Calculated properties

ZrMo₂O₈ (C2/m), Ta_Mo, 1 in 8 / r2SCAN+rVV10 / average of the 4 shortest interatomic distances from the doping site: 1.878 Å / volume change per atom: 6.017 %
CaMgSc₄O₈ (R3m), V_O⁰ (next to 4 Sc), 28-atom cell, from the pure elements / DFT (PBEsol) / defect formation energy: 6.7 eV
Ti₃Ni₄ (R3̄), Zr_Ni (8-fold site), 12.5% Zr / HISS / mean density of states in a window of roughly ±0.4 eV centred on EF: 0.632 states/eV per atom
La₃MnGaSe₇ (P6₃) / HISS (remark: not the ground state) / theoretical largest energy gap near the Fermi level: 2.904 eV / theoretical E_LUMO − E_HOMO: 2.904 eV / largest on-site spin moment: 4.607 μB
Tl2CrF6 (P-3m1), (11-20) surface, 8.7 Å film / hybrid DFT (HSE06) / largest on-site spin moment: 1.756 μB
In₂Al₃P₅ (I4̄m2), In_Al⁰ (site 2 of 2), 30-atom cell, from the pure elements / AM05 (remark: doubtful: it includes the strain energy of another functional's geometry) / defect formation energy: 0.6 eV
CdZn7Te8 (P3m1), neutral Te vacancy (site 4 of 8), 48-atom cell, from the pure elements / DFT (r2SCAN) / defect formation energy: 2.1 eV
Ca₃Cu₂Al₇(100) surface (C2/m), 9.0 Å film / DFT (r2SCAN) / mean density of states in a window of roughly ±0.2 eV centred on EF: 0.417 states/eV per atom
AlB2-type VB₂ (P6/mmm), Na_V, 1 in 8 / DFT (r2SCAN) / unit-cell edge length a: 2.994 Å / lattice parameter c: 3.073 Å / average of the 12 shortest interatomic distances from the doping site: 2.338 Å / volume change per atom: 2.309 %
ScTaO₄ (P2/m), 2D sheet, 2 layers / DFT (PBEsol) / E_vac − E_VBM: 8.2 eV
ω-WB₂, Ag_W, 1 in 16 / hybrid DFT (HSE06) / mean density of states in a window of roughly ±0.4 eV centred on EF: 0.201 states/eV per atom
CdSn2O2Br2 (C2/m), sheet, 1 layer / rVV10 / cleavage energy Ecl: 0.4 J m-2
BiSb2GaTe6 (Cm), sheet, 3 layers / r2SCAN+D3(BJ) / E_vac − E_VBM: 4.9 eV
In5N2PAs2 (R3m), (11-20) surface, 3.9 Å film / PET-OMAD-S (machine-learned potential) / specific surface energy: 0.4 J m-2
ScGaO₃(101̄0) surface (P6₃/mmc), 11.4 Å film / r2SCAN+rVV10 / E_vac − E_VBM: 5.1 eV
Ba₆S₅Te (C2/m), Hᵢ⁰, 36-atom cell / hybrid DFT (HSE06) / theoretical largest energy gap near the Fermi level: 1.367 eV / theoretical E_LUMO − E_HOMO: 1.367 eV / net magnetic moment of the simulation cell (spin only): 1 μB / largest on-site spin moment: 0.293 μB
Pt₆Ni₂Al, thin (001)-oriented layer, about 8 Å thick (on the ordered crystal's own axes) / DFT (LDA) / magnetic moment: 0.0 μB/atom
NaBi₂TaO₆ (R3), W_Ta, 1 in 4 / DFT (r2SCAN) (remark: doubtful: the run may have ended in a false, metastable or unconverged electronic or spin state) / substitution energy E_sub: 3.9 eV
Tl2ZrF6 (P-3m1), (10-10) surface, 10.5 Å film / AM05 / theoretical lowest direct bandgap: 5.353 eV
Pb₃SnSe₂Te₂ (R3m), Te_Se⁰ (next to 6 Pb), 32-atom cell / DFT (r2SCAN) / mean outward relaxation of the nearest neighbours around the defect: 0.092 Å / largest displacement of a host atom: 0.116 Å
SrCu2As2 (P4/nmm), (100) surface, 10.6 Å film / r2SCAN+SOC / work function Φ: 3.9 eV
CaRh6Ge3Sb (P-6m2) / BEEF-vdW / mean density of states in a window of roughly ±0.4 eV centred on EF: 0.404 states/eV per atom
Sn₅Ge₇ (P3) / vdW-DF2 / mean density of states in a window of roughly ±0.4 eV centred on EF: 0.130 states/eV per atom
CaAg2In, (10-10) film, about 8 Å thick (on the ordered crystal's own axes), with Zn for the outermost Ag / hybrid DFT (HSE06) / work function Φ: 3.3 eV
Ta₂NbAl₂ (P4/mbm) / r2SCAN+SOC (remark: doubtful: it includes the strain energy of another functional's geometry) / formation energy: -0.3 eV/atom
Ag2ZnF5 (Cmcm) / r2SCAN+SOC / atomic volume: 15 Å³ per atom
MnCo₃Se₄ (P4̄3m), Fe_Mn, 1 in 4 / AM05 / mean density of states in a window of roughly ±0.4 eV centred on EF: 0.927 states/eV per atom / near-EF spin polarization: -6.31 % / largest on-site spin moment: 1.094 μB
Fe2Pt9Zn (P4/mmm), neutral Fe-on-Pt antisite (site 1 of 4), 48-atom cell / DFT (r2SCAN) / mean density of states in a window of roughly ±0.4 eV centred on EF: 0.644 states/eV per atom / near-EF spin polarization: -6.11 % / net magnetic moment of the simulation cell (spin only): 42.01 μB / largest on-site spin moment: 3.585 μB
GeSbTe (Pnna) / r2SCAN+D3(BJ) / electron effective mass m*: 0.41 m₀
NbWMoCo5 (Amm2), neutral Mo-on-W antisite, 32-atom cell, from the pure elements / r2SCAN+rVV10 / defect formation energy: 0.0 eV
Y3C (Immm) / DFT (LDA) / mean density of states in a window of roughly ±0.4 eV centred on EF: 1.196 states/eV per atom
VAlF₅ (Immm) / DFT (r2SCAN) / formation energy: -3.5 eV/atom